Simulation summary

With PBE0, we obtain for MgBe2N2 (P-3m1) (under uniaxial strain of +1% in the [0001] direction) a theoretical band gap of 6.04 eV.
Calculations on ordered Mg0.5Zn0.5O (P-6m2) (biaxial ε∥ = +2%, (0001) plane) with GW (G0W0 from PBE) yield a theoretical band gap of 2.84 eV. In experiments on Mg0.5Zn0.5O (alloy), the band gap is 4.5 eV (film, metastable solid solution).
With HSE06@PBE, we obtain for antifluorite Li2S (Fm-3m) (at 5 GPa) a theoretical band gap of 4.25 eV.
With PBE0@PBE, we obtain for rock-salt BaS (Fm-3m) a theoretical band gap of 3.74 eV. In experiments on it, the band gap is 3.81 eV (NaCl type, single crystal, 2 K, indirect, X conduction band to Gamma valence band).